Compound & Space group & Case & Functional & Remark & Result \\
\hline
RuSi & Pm-3m & carbon atoms randomly occupying ruthenium lattice sites, defect-to-lattice-site ratio 6.1:100, corresponding to 12% of the ruthenium positions & DFT-PBEsol & the lattice partly rebuilt itself on relaxing & DOS at E_F 0.23 states/(eV atom) \\
amorphous Ta48Ti12N40 & - & melt-quenched & LDA on PBEsol geometries & one sample is partly crystalline; a learned potential made the glass & DOS at E_F 0.45 states/(eV atom) \\
amorphous phase of Mo36Si54N10 & - & from a melt-quench simulation & LDA on PBEsol geometries & a learned potential made the glass & DOS at E_F 0.43 states/(eV atom) \\
Pt2Al3 & P-3m1 & antisite disorder, long-range order parameter 0.00, where 1 is ordered and 0 random & LDA on PBEsol geometries & the lattice partly rebuilt itself on relaxing; a cell changed shape, which a film might not allow; not fully relaxed & DOS at E_F 0.29 states/(eV atom); energy per atom relative to the perfect crystal 0.312 eV atom⁻¹ \\
Mo & Im-3m & rhodium atoms randomly occupying molybdenum lattice sites, concentration of 12.0 per 100 host sites & r²SCAN on PBEsol geometries & - & DOS at E_F 0.74 states/(eV atom) \\
W & Im-3m & randomly placed F atoms on W sites, 3.0 per 100 lattice sites & DFT-PBEsol & many defects may have changed form on relaxing & DOS at E_F 0.46 states/(eV atom) \\
Al3Ru2 & I4/mmm & antisite mixing between the sublattices, degree of long-range order 0.75 on a scale from 0 (random) to 1 (ordered), ferromagnetic initial guess & r²SCAN on PBEsol geometries & this functional tends to overestimate metals' moments; relaxed without spin & DOS at E_F 0.34 states/(eV atom); energy per atom relative to the perfect crystal 0.192 eV atom⁻¹ \\
Ru2Si & Pnma & free-standing 0.7 nm thick (100) film, 16 atomic layers, both faces Ru-terminated and cut 0.18 Å above the next Si layer & DFT-r2SCAN & magnetic here, unlike the bulk, perhaps spuriously; functionals differ widely on its moments & DOS at E_F 0.886 states/(eV atom) \\